Computed values

When LaCu2Zn10 (space group P-1, triclinic) is calculated with HSE03, the density of states within about 0.4 eV of the Fermi level is 0.292 states/eV per atom.
We ran SevenNet-0 (machine-learned potential) on TiNb3Ir4Co4 (space group Imm2, orthorhombic) and found that its highest zone-centre vibration of the computed cell is 171.7 cm⁻¹ and its energy of mixing from NbIrCo and TiIrCo in the P63/mmc structure is -5.457 meV/atom.
We ran GGA-PBEsol on the (10-11) facet of MgHfO3 (magnesium hafnate) (space group R-3, rhombohedral) (slab thickness = 8.7 Å) and found that its ionization energy is 6.31 eV.
When substitutional Fe on the Ru site in TaRuPd2 (space group P4/mmm, tetragonal) (substituted fraction x = 1/8) is calculated with GGA-PBEsol, the density of states within about 0.4 eV of the Fermi level is 0.631 states/eV per atom, the spin polarisation near the Fermi level is -15.07 %, the net spin moment of the cell is 2.863 μB and the largest spin moment on one atom is 2.379 μB.
We ran r²SCAN on Ni substituting for Ag in B11 TiAg (space group P4/nmm) (6.25% Ni) and found that its lattice constant a is 2.887 Å, its lattice constant c is 8.147 Å, its mean distance from the doped site to its 12 nearest neighbours is 2.894 Å and its change in volume per atom is -0.900 %.
We ran rVV10 on neutral O at an interstitial site in RbTaSBr4 (space group C2, monoclinic) (28-atom host supercell, chemical potentials taken from the elemental phases) and found that its formation energy is -1.24 eV.
We ran r²SCAN on a neutral Y vacancy defect in YAg5 (space group F-43m, cubic) (supercell size: 24 atoms) and found that its mean outward shift of the defect site's first shell of neighbours is 0.010 Å and its largest shift of a host atom is 0.079 Å.
When MnFe2Co4Pd2 (space group P3m1) is calculated with LDA, the density of states within about 0.4 eV of the Fermi level is 1.390 states/eV per atom, the spin polarisation near the Fermi level is -24.65 % and the largest spin moment on one atom is 2.509 μB.
When a (1 0 0)-oriented ZrCuSiP surface (space group P4/nmm, tetragonal) (slab thickness = 7.1 Å) is calculated with GGA-PBEsol, the surface energy is 2.01 J/m².
When SrSnTeO6 (space group P312, trigonal) is calculated with GGA-PBEsol, the bulk modulus is 95 GPa.
When a (0001)-oriented D019 WIr3 surface (space group P63/mmc, hexagonal) (slab thickness = 6.6 Å) is calculated with r²SCAN, the density of states within about 0.2 eV of the Fermi level is 0.608 states/eV per atom.
We ran r²SCAN on a (1 1 0)-oriented Hf4MoPd surface (space group P4/mmm, tetragonal) (slab thickness = 9.4 Å) and found that its density of states within about 0.2 eV of the Fermi level is 1.108 states/eV per atom.
We ran r²SCAN on a (11-20)-oriented InSnSb surface (space group P3m1, trigonal) (slab thickness = 4.3 Å) and found that its surface energy is 0.37 J/m².
We ran HSE06 on Sc2SnN (space group R-3m, rhombohedral) and found that its density of states within about 0.2 eV of the Fermi level is 0.239 states/eV per atom and its mean Fermi velocity is 6.896 10⁵ m/s.
Measurements on Se (grey (trigonal), P3121) find a band gap of 1.8 eV. We ran DD-RSH-CAM on Se (selenium) (space group P212121, orthorhombic) and found that its computed widest gap near the Fermi level is 2.621 eV and its computed gap between filled and empty levels is 2.621 eV.
We ran HSE06 on a neutral N vacancy defect (site 3 of 4) in Nb3VN4 (space group P3m1, trigonal) (32-atom host supercell, chemical potentials taken from the elemental phases) (remark: doubtful: it includes the strain energy of another functional's geometry) and found that its formation energy is 2.31 eV.
When a (1 1 0)-oriented Mg4Sc3Ag surface (space group P4/mmm, tetragonal) (slab thickness = 12.3 Å) is calculated with HISS (remark: doubtful: it includes the strain energy of another functional's geometry), the surface energy is 1.09 J/m².
We ran LDA on delta-hafnium nitride and found that its density of states within about 0.4 eV of the Fermi level is 0.293 states/eV per atom.
As measured, SrWO4 (tetragonal, I41/a) has a formation enthalpy of -1639.7 kJ/mol (298 K). We ran MS0 on SrWO4 (strontium tungstate) (space group I41/amd, tetragonal) and found that its formation energy is -2.73 eV per atom.
We ran HSE06 on a (11-20) surface slab of FrLuSe2 (≈8-Å-thick layer with the outermost Fr substituted by Rb, indices in the ordered crystal's lattice basis) and found that its ionization energy is 4.88 eV.
When a neutral Sn antisite on the S site (site 5 of 9) in Sn4PtS9Se (space group P3m1, trigonal) (supercell size: 45 atoms) is calculated with r2SCAN+D3(BJ), the mean outward shift of the defect site's first shell of neighbours is 0.061 Å and the largest shift of a host atom is 0.915 Å.
We ran GGA-PBEsol on Cu2Ni2Zn4SiGe (space group P2/m) and found that its volume is 13.4 Å³ per atom.
When a neutral Mg antisite on the Ca site in Ca4MgAg3 (space group P4/mmm, tetragonal) (32-atom host supercell, chemical potentials taken from the elemental phases) is calculated with HSE06 (remark: doubtful: it includes the strain energy of another functional's geometry), the formation energy is 0.07 eV.
We ran HSE06 on a (1 0 0)-oriented CsCuF3 surface (space group P4/mbm, tetragonal) (slab thickness = 9.7 Å) (remark: doubtful: this k-mesh is coarse for a metal) and found that its electron affinity is 4.40 eV.